PET-OMat-S (machine-learned potential) predicts that monoclinic Co1 Cu2 O5 Si1 (space group C2/m, No. 12) has an isotropic shear modulus μ (Hill approximation) of 37.25 GPa, an aggregate Young's modulus Y (VRH) of 100.2 GPa, a Poisson's ratio from the Hill-averaged bulk and shear moduli of 0.345, a polycrystalline longitudinal sound velocity of 5.846 km/s, a polycrystalline transverse sound velocity of 2.841 km/s and a Debye temperature derived from elastic moduli of 418.0 K. PET-OMat-S (machine-learned potential) gives rhombohedral Bi1 Ca2 Pd3 (space group R-3m, No. 166) an isotropic shear modulus μ (Hill approximation) of 22.82 GPa, an aggregate Young's modulus Y (VRH) of 62.11 GPa, a stiffness matrix element C11 of 108.7 GPa, a stiffness matrix element C12 of 45.58 GPa, a stiffness matrix element C13 of 61.45 GPa and a stiffness matrix element C33 of 121.8 GPa. EAM (force field) predicts that monoclinic Au4 Cu1 Pd3 (space group C2/m, No. 12) has an isotropic shear modulus μ (Hill approximation) of 38.59 GPa, an aggregate Young's modulus Y (VRH) of 107.6 GPa, a Poisson's ratio from the Hill-averaged bulk and shear moduli of 0.394, a polycrystalline longitudinal sound velocity of 3.758 km/s, a polycrystalline transverse sound velocity of 1.569 km/s and a Debye temperature derived from elastic moduli of 211.9 K. PET-OMat-S (machine-learned potential) gives IrPd5 (space group Amm2) an isotropic shear modulus μ (Hill approximation) of 51.20 GPa, an aggregate Young's modulus Y (VRH) of 140.5 GPa, a maximum zone-centre phonon frequency ω<sub>max</sub> of the modelled cell of 209.6 cm-1, a Poisson's ratio from the Hill-averaged bulk and shear moduli of 0.372, a polycrystalline longitudinal sound velocity of 4.364 km/s and a polycrystalline transverse sound velocity of 1.968 km/s. PBEsol predicts that rhombohedral Au1 Ba2 I1 O2 (space group R-3m, No. 166) has an isotropic shear modulus μ (Hill approximation) of 13.76 GPa, an aggregate Young's modulus Y (VRH) of 37.29 GPa, a stiffness matrix element C11 of 67.00 GPa, a stiffness matrix element C12 of 37.83 GPa and a stiffness matrix element C13 of 28.08 GPa. SevenNet-l3i5 (machine-learned potential) gives CaNi2P4 (space group Fddd) an isotropic shear modulus μ (Hill approximation) of 28.53 GPa, an aggregate Young's modulus Y (VRH) of 78.25 GPa, a Poisson's ratio from the Hill-averaged bulk and shear moduli of 0.371, a polycrystalline longitudinal sound velocity of 5.849 km/s, a polycrystalline transverse sound velocity of 2.645 km/s and a Debye temperature derived from elastic moduli of 349.7 K. PBEsol gives tetragonal Cd1 Hg2 Se5 Zn2 (space group I-4m2, No. 119) an isotropic shear modulus μ (Hill approximation) of 18.59 GPa, an aggregate Young's modulus Y (VRH) of 50.25 GPa, a stiffness matrix element C11 of 85.54 GPa, a stiffness matrix element C12 of 33.07 GPa, a stiffness matrix element C13 of 49.35 GPa and a stiffness matrix element C33 of 72.86 GPa. SevenNet-l3i5 (machine-learned potential) gives hexagonal Ge1 Ti1 Zr1 (space group P-62m, No. 189) an isotropic shear modulus μ (Hill approximation) of 33.54 GPa, an aggregate Young's modulus Y (VRH) of 91.91 GPa, a stiffness matrix element C11 of 158.3 GPa, a stiffness matrix element C12 of 116.9 GPa, a stiffness matrix element C13 of 92.72 GPa and a stiffness matrix element C33 of 145.9 GPa. SevenNet-l3i5 (machine-learned potential) predicts that monoclinic C4 Cr1 Hf1 Ti2 (space group C2/m, No. 12) has an isotropic shear modulus μ (Hill approximation) of 154.4 GPa, an aggregate Young's modulus Y (VRH) of 381.7 GPa, a Poisson's ratio from the Hill-averaged bulk and shear moduli of 0.236, a polycrystalline longitudinal sound velocity of 7.720 km/s, a polycrystalline transverse sound velocity of 4.540 km/s and a Debye temperature derived from elastic moduli of 687.0 K. EAM (force field) predicts that orthorhombic Cu3 Fe1 Pd4 Pt1 (space group Fmm2, No. 42) has an isotropic shear modulus μ (Hill approximation) of 49.64 GPa, an aggregate Young's modulus Y (VRH) of 134.1 GPa, a maximum zone-centre phonon frequency ω<sub>max</sub> of the modelled cell of 224.5 cm-1, an alloy formation enthalpy from the I4/mmm parent compounds FePt<sub>4</sub>Pd<sub>4</sub> and FeCu<sub>4</sub>Pd<sub>4</sub> of -10.33 meV per atom, a Poisson's ratio from the Hill-averaged bulk and shear moduli of 0.351 and a polycrystalline longitudinal sound velocity of 4.253 km/s. PET-OMat-S (machine-learned potential) gives monoclinic Ge3 Mg2 Pb1 Se8 Sn2 (space group C2/m, No. 12) an isotropic shear modulus μ (Hill approximation) of 28.41 GPa, an aggregate Young's modulus Y (VRH) of 72.28 GPa, a maximum zone-centre phonon frequency ω<sub>max</sub> of the modelled cell of 204.1 cm-1, a Poisson's ratio from the Hill-averaged bulk and shear moduli of 0.272, a polycrystalline longitudinal sound velocity of 4.005 km/s and a polycrystalline transverse sound velocity of 2.241 km/s. PET-MAD-S 1.6 (machine-learned potential) gives trigonal Ca2 Pd6 Sn1 (space group P-3m1, No. 164) an isotropic shear modulus μ (Hill approximation) of 23.62 GPa, an aggregate Young's modulus Y (VRH) of 65.78 GPa, a stiffness matrix element C11 of 145.8 GPa, a stiffness matrix element C12 of 71.95 GPa, a stiffness matrix element C13 of 87.22 GPa and a stiffness matrix element C33 of 132.1 GPa. SevenNet-l3i5 (machine-learned potential) gives trigonal Al2 C2 Cr1 V3 (space group P3m1, No. 156) an isotropic shear modulus μ (Hill approximation) of 64.35 GPa, an aggregate Young's modulus Y (VRH) of 171.0 GPa, a stiffness matrix element C11 of 250.4 GPa, a stiffness matrix element C12 of 127.8 GPa, a stiffness matrix element C13 of 119.4 GPa and a stiffness matrix element C33 of 264.7 GPa. PET-OMat-S (machine-learned potential) gives CuAg3Si2Se6 (space group P1) an isotropic shear modulus μ (Hill approximation) of 15.16 GPa, an aggregate Young's modulus Y (VRH) of 41.24 GPa, a maximum zone-centre phonon frequency ω<sub>max</sub> of the modelled cell of 423.6 cm-1, an alloy formation enthalpy from the Cm parent compounds Cu<sub>2</sub>SiSe<sub>3</sub> and Ag<sub>2</sub>SiSe<sub>3</sub> of 6.985 meV per atom, a Poisson's ratio from the Hill-averaged bulk and shear moduli of 0.360 and a polycrystalline longitudinal sound velocity of 3.654 km/s. PBEsol predicts that Ba2SiTe4 (space group P21/m) has an isotropic shear modulus μ (Hill approximation) of 10.82 GPa, an aggregate Young's modulus Y (VRH) of 28.45 GPa, a Poisson's ratio from the Hill-averaged bulk and shear moduli of 0.314, a polycrystalline longitudinal sound velocity of 2.724 km/s, a polycrystalline transverse sound velocity of 1.418 km/s and a Debye temperature derived from elastic moduli of 143.3 K. PET-OMat-S (machine-learned potential) predicts that cubic Co1 Rh1 Ti1 Zn1 (space group F-43m, No. 216) has an isotropic shear modulus μ (Hill approximation) of 76.53 GPa, an aggregate Young's modulus Y (VRH) of 201.4 GPa, a stiffness matrix element C11 of 258.7 GPa, a stiffness matrix element C12 of 144.2 GPa, a stiffness matrix element C44 of 92.90 GPa and a Poisson's ratio from the Hill-averaged bulk and shear moduli of 0.316. PET-OMat-S (machine-learned potential) gives VGeO4 (space group I41md) an isotropic shear modulus μ (Hill approximation) of 118.4 GPa, an aggregate Young's modulus Y (VRH) of 301.0 GPa, a maximum zone-centre phonon frequency ω<sub>max</sub> of the modelled cell of 755.2 cm-1, a Poisson's ratio from the Hill-averaged bulk and shear moduli of 0.271, a polycrystalline longitudinal sound velocity of 8.528 km/s and a polycrystalline transverse sound velocity of 4.778 km/s. rVV10 predicts that HfTiSnS6 (space group R3) has an isotropic shear modulus μ (Hill approximation) of 19.93 GPa, an aggregate Young's modulus Y (VRH) of 50.66 GPa, a stiffness matrix element C11 of 113.2 GPa, a stiffness matrix element C12 of 37.46 GPa and a stiffness matrix element C13 of 12.26 GPa. r2SCAN predicts that monoclinic Al1 Ga3 S4 Se2 (space group Cm, No. 8) has an isotropic shear modulus μ (Hill approximation) of 22.38 GPa, an aggregate Young's modulus Y (VRH) of 54.51 GPa, an alloy formation enthalpy from the I41md parent compounds Ga<sub>2</sub>S<sub>2</sub>Se and Al<sub>2</sub>S<sub>2</sub>Se of 1.409 meV per atom, a Poisson's ratio from the Hill-averaged bulk and shear moduli of 0.218, a polycrystalline longitudinal sound velocity of 4.209 km/s and a polycrystalline transverse sound velocity of 2.529 km/s. MACE-MPA-0 (machine-learned potential) predicts that monoclinic As1 K1 Li1 Rb1 (space group P2<sub>1</sub>/m, No. 11) has an isotropic shear modulus μ (Hill approximation) of 6.80 GPa, an aggregate Young's modulus Y (VRH) of 17.76 GPa, a Poisson's ratio from the Hill-averaged bulk and shear moduli of 0.305, a polycrystalline longitudinal sound velocity of 3.043 km/s, a polycrystalline transverse sound velocity of 1.612 km/s and a Debye temperature derived from elastic moduli of 167.7 K. PET-OMat-S (machine-learned potential) predicts that MgCuAgZn6 (space group Cm) has an isotropic shear modulus μ (Hill approximation) of 15.80 GPa, an aggregate Young's modulus Y (VRH) of 44.21 GPa, a maximum zone-centre phonon frequency ω<sub>max</sub> of the modelled cell of 252.6 cm-1, a Poisson's ratio from the Hill-averaged bulk and shear moduli of 0.399, a polycrystalline longitudinal sound velocity of 3.642 km/s and a polycrystalline transverse sound velocity of 1.493 km/s. PET-OMAD-S (machine-learned potential) predicts that trigonal C1 N1 Sn2 Zr4 (space group P-3m1, No. 164) has an isotropic shear modulus μ (Hill approximation) of 71.18 GPa, an aggregate Young's modulus Y (VRH) of 180.6 GPa, a stiffness matrix element C11 of 207.7 GPa, a stiffness matrix element C12 of 81.89 GPa, a stiffness matrix element C13 of 89.85 GPa and a stiffness matrix element C33 of 233.2 GPa. PBEsol gives monoclinic Ba4 I5 P1 (space group C2/m, No. 12) an isotropic shear modulus μ (Hill approximation) of 7.02 GPa, an aggregate Young's modulus Y (VRH) of 17.91 GPa, a Poisson's ratio from the Hill-averaged bulk and shear moduli of 0.276, a polycrystalline longitudinal sound velocity of 2.274 km/s and a polycrystalline transverse sound velocity of 1.266 km/s. MACE-MPA-0 (machine-learned potential) predicts that Ti6MoWSi8 (space group Cmmm) has an isotropic shear modulus μ (Hill approximation) of 60.19 GPa, an aggregate Young's modulus Y (VRH) of 161.5 GPa, a maximum zone-centre phonon frequency ω<sub>max</sub> of the modelled cell of 376.9 cm-1, an alloy formation enthalpy from the Pmmm parent compounds Ti<sub>3</sub>MoSi<sub>4</sub> and Ti<sub>3</sub>WSi<sub>4</sub> of -1.589 meV per atom, a Poisson's ratio from the Hill-averaged bulk and shear moduli of 0.342 and a polycrystalline longitudinal sound velocity of 6.654 km/s. PET-OMat-S (machine-learned potential) predicts that rhombohedral Cr1 Ga2 O6 Sc1 (space group R3, No. 146) has an isotropic shear modulus μ (Hill approximation) of 80.90 GPa, an aggregate Young's modulus Y (VRH) of 211.2 GPa, a stiffness matrix element C11 of 318.2 GPa, a stiffness matrix element C12 of 148.9 GPa, a stiffness matrix element C13 of 113.2 GPa and a stiffness matrix element C33 of 259.7 GPa. MACE-MPA-0 (machine-learned potential) gives monoclinic Au3 Hf1 Hg1 Li1 (space group Cm, No. 8) an isotropic shear modulus μ (Hill approximation) of 22.84 GPa, an aggregate Young's modulus Y (VRH) of 62.44 GPa, a maximum zone-centre phonon frequency ω<sub>max</sub> of the modelled cell of 352.4 cm-1, a Poisson's ratio from the Hill-averaged bulk and shear moduli of 0.367, a polycrystalline longitudinal sound velocity of 2.738 km/s and a polycrystalline transverse sound velocity of 1.255 km/s. PET-OMat-S+D3(BJ) (machine-learned potential) gives trigonal Be1 S1 (space group P-3m1, No. 164) an isotropic shear modulus μ (Hill approximation) of 22.77 GPa, an aggregate Young's modulus Y (VRH) of 58.29 GPa, a stiffness matrix element C11 of 171.9 GPa, a stiffness matrix element C12 of 52.43 GPa, a stiffness matrix element C13 of 7.72 GPa and a stiffness matrix element C33 of 37.50 GPa. PBEsol gives tetragonal Au2 Cs3 I1 (space group P4/mmm, No. 123) an isotropic shear modulus μ (Hill approximation) of 8.23 GPa, an aggregate Young's modulus Y (VRH) of 20.60 GPa, a stiffness matrix element C11 of 24.49 GPa and a stiffness matrix element C12 of 8.85 GPa. MACE-MPA-0 (machine-learned potential) gives monoclinic Co3 Mo2 Rh3 (space group Pm, No. 6) an isotropic shear modulus μ (Hill approximation) of 129.5 GPa, an aggregate Young's modulus Y (VRH) of 333.6 GPa, a maximum zone-centre phonon frequency ω<sub>max</sub> of the modelled cell of 237.2 cm-1, an alloy formation enthalpy from the P63/mmc parent compounds MoCo<sub>3</sub> and MoRh<sub>3</sub> of 29.76 meV per atom, a Poisson's ratio from the Hill-averaged bulk and shear moduli of 0.288 and a polycrystalline longitudinal sound velocity of 6.372 km/s. MACE-MPA-0 (machine-learned potential) predicts that rhombohedral O2 Zr3 (space group R-3c, No. 167) has an isotropic shear modulus μ (Hill approximation) of 79.24 GPa, an aggregate Young's modulus Y (VRH) of 208.2 GPa, a stiffness matrix element C11 of 288.1 GPa, a stiffness matrix element C12 of 138.2 GPa, a stiffness matrix element C13 of 136.5 GPa and a stiffness matrix element C33 of 281.4 GPa. SevenNet-0 (machine-learned potential) predicts that monoclinic Al1 Ga2 Li3 O6 (space group C2/m, No. 12) has an isotropic shear modulus μ (Hill approximation) of 66.44 GPa, an aggregate Young's modulus Y (VRH) of 169.3 GPa, a maximum zone-centre phonon frequency ω<sub>max</sub> of the modelled cell of 563.5 cm-1, an alloy formation enthalpy from the R-3m parent compounds LiAlO<sub>2</sub> and LiGaO<sub>2</sub> of 3.889 meV per atom, a Poisson's ratio from the Hill-averaged bulk and shear moduli of 0.274 and a polycrystalline longitudinal sound velocity of 6.962 km/s. PET-MAD-S 1.6 (machine-learned potential) gives rhombohedral Ba4 Ca3 Sr1 Te8 (space group R-3m, No. 166) an isotropic shear modulus μ (Hill approximation) of 20.29 GPa, an aggregate Young's modulus Y (VRH) of 51.08 GPa, a stiffness matrix element C11 of 60.17 GPa, a stiffness matrix element C12 of 19.81 GPa, a stiffness matrix element C13 of 25.33 GPa and a stiffness matrix element C33 of 55.89 GPa.